Crystal & Case & Method & Remark & Activation energy (Ea) relative to the adsorbed reactant state [eV] \\
\hline
dissociation step CH3NC(CH3)(O)NCH3(ad) → MeC(NMe)2(ad) + O(ad) on Co(0001) & Me-amd: N,N'-dimethylacetamidinate & r²SCAN+rVV10//rev-vdW-DF2 & the same calculation in rev-vdW-DF2 missed its lab check; the top lies below the separated reactants or products & -0.25 \\